a free-standing (101) film of 6 cation layers cut from tetragonal (P42/nmc) HfO2 (indexed on a 3.6 × 3.6 × 5.2 Å cell, bare, doped with 2 In for Hf and 1 O vacancy per 45 Å² cell, dopants in the second cation layer) was studied in LDA on r2SCAN+rVV10 geometries (remark: the same calculation in r2SCAN+rVV10 missed its lab check; the doped film is only metastable; the doped film is only metastable with the dopants in the middle; includes a rearrangement of a face with the dopants in the middle), where its E(In at site) − E(In at mid-film), negative if favorable equals -0.409 eV per In.
Within rev-vdW-DF2, an ordered monolayer of the phosphonic acid C12H11O3P (R-PO(OH)2 → RPO3H* + H*, R = biphenyl-4-yl, H* on a surface anion) on unmodified ZrO₂(-111) in the monoclinic phase (4.51 × 10¹⁴ molecules/cm², 2 per cell) (remark: a proton has passed between the heads, so the equation gives their average form) is found to have an average number of bonds to the surface of 1.5 per molecule and an average O–Zr bond length (molecule–surface) of 2.23 Å.